First-principles data

perovskite KMgF<sub>3</sub> in Pm-3m, No. 221, anion: F by r2SCAN+rVV10 -> ΔE<sub>hydrolysis</sub> (to HF) 0.67 eV per H₂O